Formula  Space group  Case  Functional  Remark  Result
tetragonal PbTiO₃(001) thin film (space group P4mm) with platinum (001) top and bottom electrodes shorted together  -  17 cation planes thick, ending in PbO, fcc Pt strained to fit the film, abrupt single-domain model, with Ca in place of all the outermost cations at its top interface, polarized away from the top interface  TASK on r²SCAN+rVV10 geometries  not checked against measurements  internal electric field along the film normal (positive along the polarization) -2.1 MV/cm
beta-Ga2O3  C2/m  Br migration by the interstitial mechanism, path: the lowest for long-range travel along one line, charge +1  HSE06  not checked against measurements  lowest principal value of the migration dipole tensor, P_saddle − ⟨P_ground⟩ with the ground state averaged over its orientations (positive when it dilates the lattice) -10.3 eV; intermediate principal value of the saddle-point elastic dipole tensor relative to the orientation-averaged ground state (positive = expansive) -5.9 eV; highest principal value of the activation elastic dipole tensor (saddle point minus orientation-averaged ground state, positive for expansion) 3.4 eV